[DFT (r2SCAN)] Ag5Au2Al (space group Pbam, No. 55): Ag 4d partial density of states at the Fermi level per eV per Ag atom = 0.042, Au 5d partial density of states at the Fermi level per eV per Au atom = 0.074, Al 3p partial density of states at the Fermi level per eV per Al atom = 0.45
[DFT (r2SCAN)] Mg8Ni2In3 (space group Cmmm, No. 65): Ni 3d partial density of states at the Fermi level per eV per Ni atom = 0.33, In 5s partial density of states at the Fermi level per eV per In atom = 0.084, In 5p partial density of states at the Fermi level per eV per In atom = 0.63